{"compound": "Ba4Hf3O10", "space_group": "I4/mmm", "method": "r²SCAN+rVV10", "elongation of the equilibrium shape": 1, "flatness of the equilibrium shape": 1.726, "share of the equilibrium shape on its main form of face [%]": 48, "mean surface energy of the equilibrium shape [J/m²]": 1.07, "formation energy of a 5 nm particle [eV per atom]": -3.483, "sphericity of the equilibrium shape": 0.83}
{"compound": "BaCu2Se2", "space_group": "Pnma", "method": "r²SCAN+rVV10", "elongation of the equilibrium shape": 1.06, "flatness of the equilibrium shape": 1.084, "share of the equilibrium shape on its main form of face [%]": 26, "mean surface energy of the equilibrium shape [J/m²]": 0.70, "formation energy of a 5 nm particle [eV per atom]": -0.944, "sphericity of the equilibrium shape": 0.94}
{"compound": "Ti4TaN4", "space_group": "I4/m", "method": "r²SCAN+rVV10", "elongation of the equilibrium shape": 1, "flatness of the equilibrium shape": 1.067, "share of the equilibrium shape on its main form of face [%]": 65, "mean surface energy of the equilibrium shape [J/m²]": 2.05, "formation energy of a 5 nm particle [eV per atom]": -1.568, "sphericity of the equilibrium shape": 0.81}
{"compound": "Cd2GeSiAs4", "space_group": "I-4", "method": "r²SCAN+rVV10", "elongation of the equilibrium shape": 1, "flatness of the equilibrium shape": 1.016, "share of the equilibrium shape on its main form of face [%]": 37, "mean surface energy of the equilibrium shape [J/m²]": 0.78, "formation energy of a 5 nm particle [eV per atom]": -0.011, "sphericity of the equilibrium shape": 0.95}
{"compound": "V7Os", "space_group": "I4/mmm", "method": "r2SCAN meta-GGA", "elongation of the equilibrium shape": 1, "flatness of the equilibrium shape": 1.06, "mean surface energy of the equilibrium shape [J/m²]": 2.87, "formation energy of a 5 nm particle [eV per atom]": 0.064, "share of the equilibrium shape on {001} [%]": 9.2}
{"compound": "Zr4CuO2", "space_group": "Cmcm", "method": "r2SCAN meta-GGA", "elongation of the equilibrium shape": 1.01, "flatness of the equilibrium shape": 1.02, "share of the equilibrium shape on its main form of face [%]": 22, "mean surface energy of the equilibrium shape [J/m²]": 1.72, "formation energy of a 5 nm particle [eV per atom]": -1.489, "sphericity of the equilibrium shape": 0.95}
{"compound": "Co5Al6", "space_group": "Immm", "method": "r2SCAN meta-GGA", "elongation of the equilibrium shape": 1.1, "flatness of the equilibrium shape": 1.06, "mean surface energy of the equilibrium shape [J/m²]": 2.265, "formation energy of a 5 nm particle [eV per atom]": -0.244}
{"compound": "Cu4TiTe4", "space_group": "I-42m", "method": "r²SCAN+rVV10", "remark": "with most of the surface rearranged", "elongation of the equilibrium shape": 1, "flatness of the equilibrium shape": 1, "share of the equilibrium shape on its main form of face [%]": 43, "mean surface energy of the equilibrium shape [J/m²]": 0.61, "formation energy of a 5 nm particle [eV per atom]": -0.216, "sphericity of the equilibrium shape": 0.95}